Simulation summary

| compound | case | functional | remark | result |
|---|---|---|---|---|
| gaseous Mo(CO)(PMe3) | name: carbonyl(trimethylphosphine)molybdenum | ωB97M-V//ωB97X-D3(BJ) | not checked against measurements; a ground state's spin is unsure; spin-contaminated | adiabatic electron affinity E<sub>ea</sub> 0.53 eV; vertical detachment energy of the anion 0.57 eV |
| gaseous BCl3 | name: boron trichloride | CCSD(T)//ωB97X-D3(BJ) | not checked against measurements | adiabatic electron affinity E<sub>ea</sub> 0.51 eV; vertical detachment energy of the anion 1.73 eV |
| gaseous Ni(CO)3(NMe3) | name: tricarbonyl(trimethylamine)nickel | B2GP-PLYP-D3(BJ)//ωB97X-D3(BJ) | not checked against measurements; spin-contaminated | adiabatic electron affinity (anion is a weakly bound complex of fragments) -0.20 eV; VDE of the anion (dissociated into weakly bound fragments) 1.04 eV |
| gaseous Ir | name: iridium atom | ωB97M-V//ωB97X-D3(BJ) | not checked against measurements | adiabatic electron affinity E<sub>ea</sub> 1.39 eV |
| gaseous As(iPr)Cl | name: chloro(isopropyl)arsenic | ωB97M-V//ωB97X-D3(BJ) | not checked against measurements | adiabatic electron affinity E<sub>ea</sub> 1.34 eV |
| gaseous AlH2(NHMe) | name: dihydrido(methylamido)aluminium | ωB97M-V//ωB97X-D3(BJ) | not checked against measurements; the ion is at best metastable | adiabatic electron affinity E<sub>ea</sub> -0.24 eV; vertical detachment energy of the anion 0.41 eV |
| gaseous AlF3(PMe3) | name: trifluoro(trimethylphosphine)aluminium | B2GP-PLYP-D3(BJ)//ωB97X-D3(BJ) | not checked against measurements; the ion is at best metastable; a dipole-bound anion wouldn't show in this basis | adiabatic electron affinity (anion is a weakly bound complex of fragments) -0.37 eV |
| gaseous B2Cl4 | name: diboron tetrachloride | PBE0-D3(BJ)//ωB97X-D3(BJ) | this method's mean absolute error is over its lab check's limit | adiabatic electron affinity E<sub>ea</sub> 1.93 eV |
| gaseous AlH2(NH2) | name: amidodihydridoaluminium | CCSD(T)//ωB97X-D3(BJ) | not checked against measurements; the ion is at best metastable | adiabatic electron affinity E<sub>ea</sub> -0.18 eV; vertical detachment energy of the anion 0.47 eV |
| gaseous AsCl(SMe) | name: chloro(methanethiolato)arsenic | ωB97M-V//ωB97X-D3(BJ) | not checked against measurements | adiabatic electron affinity E<sub>ea</sub> 1.83 eV |
| gaseous CF3CFC(O)CF3 | - | ωB97M-V//ωB97X-D3(BJ) | not checked against measurements | adiabatic electron affinity E<sub>ea</sub> 3.22 eV |
| gaseous GeF3(SMe2) | name: (dimethyl sulfide)trifluorogermanium | ωB97M-V//ωB97X-D3(BJ) | not checked against measurements | adiabatic electron affinity (anion is a weakly bound complex of fragments) 3.55 eV |
| gaseous Ta(NEt2)3 | name: tris(diethylamido)tantalum | B2GP-PLYP-D3(BJ)//ωB97X-D3(BJ) | not checked against measurements; spin-contaminated; an electronic state is unsure; more diffuse functions might bind the anion more; the ion is at best metastable | adiabatic electron affinity E<sub>ea</sub> -0.54 eV; vertical detachment energy of the anion -0.23 eV |
| gaseous AlHBr2 | name: dibromohydridoaluminium | r2SCAN-D4//ωB97X-D3(BJ) | not checked against measurements | adiabatic electron affinity E<sub>ea</sub> 1.25 eV; vertical detachment energy of the anion 2.27 eV |
| gaseous TeOF3 | name: trifluorooxotellurium | r2SCAN-D4//ωB97X-D3(BJ) | this method's mean absolute error is over its lab check's limit | adiabatic electron affinity E<sub>ea</sub> 4.52 eV |
| gaseous Ni(PF3)4 | name: tetrakis(trifluorophosphine)nickel | B2GP-PLYP-D3(BJ)//ωB97X-D3(BJ) | not checked against measurements | adiabatic electron affinity E<sub>ea</sub> 0.55 eV; vertical detachment energy of the anion 3.44 eV |